Computed values

formula, theory, remark, reaction barrier measured from the adsorbed reactant [eV]
c-[C(C(CH3)2)CHCHC(CH3)CHCH]* → c-[C(C(CH2)(CH3))CHCHC(CH3)CHCH]* + H* on Ru(0001), rev-vdW-DF2, this method missed its lab check, 0.64